First-principles data

| formula | case | method | result |
|---|---|---|---|
| fourth transition state in the aqueous cleavage of the Si-Sb bond of SiF3-SbH2 (a cluster model of antimony-doped silicon) by HF2⁻ | 3 further explicit waters, etchant at 1 mol/L, associative path; at this point: H transfer | B3LYP-D4/C-PCM | length of the Si–Sb bond to the leaving group 4.416 Å; absolute value of the imaginary frequency 1218 1/cm |
| intermediate in the aqueous cleavage of the Si-Sb bond of SiH2(OH)-SbH2 (a cluster model of antimony-doped silicon) by OH⁻ with N(CH3)4⁺ | 3 further explicit waters, etchant at 1 mol/L, its parts already together, direct path with no adduct; at this point: with the bond broken and a new group on the center | B3LYP-D4/C-PCM | length of the Si–Sb bond to the leaving group 4.472 Å |